At the r2SCAN level, monoclinic GdI2Br (C2/m) shows a mass density of 4.52 g/cm^3, an E_hull (compound itself excluded from the hull) of 4 meV atom⁻¹ and an energy of cohesion of 3.75 eV atom⁻¹.

According to r2SCAN+rVV10, B3 beryllium selenide has a mass density of 4.26 g/cm^3, an E_hull (compound itself excluded from the hull) of -943 meV atom⁻¹ and an energy of cohesion of 4.23 eV atom⁻¹. When it is measured, the density is 4.315 g/cm³ (sphalerite) and the cohesive energy is 725 kJ/mol, or 3.76 eV per atom (heats of formation).

At the r2SCAN level, cubic Au4(SO4)Te (P213) shows a mass density of 10.08 g/cm^3, an E_hull (compound itself excluded from the hull) of 218 meV atom⁻¹ and an energy of cohesion of 3.51 eV atom⁻¹.

According to r2SCAN, cubic NbAl3 (niobium trialuminide) (Pm-3m) has a mass density of 4.60 g/cm^3, an E_hull (compound itself excluded from the hull) of 166 meV atom⁻¹, an energy of cohesion of 4.62 eV atom⁻¹ and a density of states at the Fermi level of 0.50 per eV per atom. Experimentally, NbAl3 (DO22, I4/mmm) has a density of 4.5 g/cm³ (approximate).